compound	space group	system	theory	remark	formation enthalpy [eV atom⁻¹]
LuScMn<sub>2</sub>Ru<sub>2</sub>Si<sub>4</sub>	C222	-	HSE	doubtful: it includes the strain energy of another functional's geometry	-0.74
MoWCoNi	P4/nmm	1/1 superlattice	SevenNet-l3i5 (machine-learned potential)	-	0.06
CoVS<sub>3</sub>	P2<sub>1</sub>/m	-	GGA-PBEsol	-	-0.81
ordered Mo<sub>0.5</sub>W<sub>0.5</sub>Pt<sub>2</sub>Co	C2/m	2/2 superlattice	r²SCAN	doubtful: it includes the strain energy of another functional's geometry	-0.15
Mn<sub>2</sub>FeCo	C2/m	2/2 superlattice	MACE-MPA-0 (machine-learned potential)	-	0.03
ordered Ta<sub>0.5</sub>Nb<sub>0.5</sub>Pd<sub>3</sub>	Pmm2	1/1 superlattice	r²SCAN	-	-0.46
L11 PtAg	R-3m	-	RPA@r2SCAN	-	-0.06
ordered Hf<sub>3</sub>Sn<sub>0.5</sub>Ge<sub>0.5</sub>N	C2/m	2/2 superlattice	r²SCAN	-	-1.15
Ca2Cu2BiSb	P-4m2	1 + 1 superlattice	HSE	doubtful: it includes the strain energy of another functional's geometry	-0.66
YRu<sub>3</sub>Ni<sub>2</sub>	P6/mmm	-	MS-B86bl	doubtful: it includes the strain energy of another functional's geometry	-0.08
Cs<sub>2</sub>Tl<sub>2</sub>NiPdSe<sub>4</sub>	Pmn2<sub>1</sub>	2/2 superlattice	HSE	-	-0.71
WFe<sub>3</sub>	Cmcm	-	GGA-PBEsol	-	0.05
ordered Zr<sub>0.5</sub>Ti<sub>0.5</sub>Se<sub>0.5</sub>Te<sub>1.5</sub>	Pm	-	r2SCAN+rVV10	doubtful: it includes the strain energy of another functional's geometry	-1.04
Sc2IrNi	Fm-3m	-	mBEEF	doubtful: it includes the strain energy of another functional's geometry	-0.80
LiLa<sub>2</sub>AuO<sub>2</sub>TeS	Pm	2/2 superlattice	HSE	doubtful: it includes the strain energy of another functional's geometry	-2.28
YHf2N3	P-3m1	-	RPA@r2SCAN	-	-1.85
Nb<sub>2</sub>Pd<sub>3</sub>Pt<sub>3</sub>	Pmmn	2/2 superlattice	MACE-MPA-0 (machine-learned potential)	-	-0.56
Ta3W3Au2	R32	1 + 1 superlattice	r²SCAN	-	0.15
BaSrCaSnO	Pmm2	2/2 superlattice	DFT-LDA	doubtful: it includes the strain energy of another functional's geometry	-1.74
VWIr4	P2/m	1 + 1 superlattice	GGA-PBEsol	-	-0.32
ZnCd<sub>5</sub>S<sub>2</sub>Te<sub>4</sub>	P3m1	-	MS2	doubtful: it includes the strain energy of another functional's geometry	-0.45
Sr2Li2BiSbTe6	Pm	1 + 1 superlattice	PET-OMAD-S (machine-learned potential)	-	-0.85
ordered Cs<sub>0.5</sub>K<sub>0.5</sub>BaSb	P-3m1	1/1 superlattice	HSE	-	-0.91
ZrRu2SiGe	P4/mmm	1 + 1 superlattice	GGA-PBEsol	-	-0.64